Simulation summary

V2AlC [P63/mmc], Mg migration by the interstitial mechanism | DFT (r2SCAN) (remark: a structure wasn't relaxed in its final electronic state) | local magnetic moment on Mg in the most stable configuration: 0 μ_B | ground-state relaxation volume: 19.5 Å³ | closest Mg-V contact in the lowest-energy structure: 2.73 angstrom | closest Mg-Al contact in the lowest-energy structure: 2.88 angstrom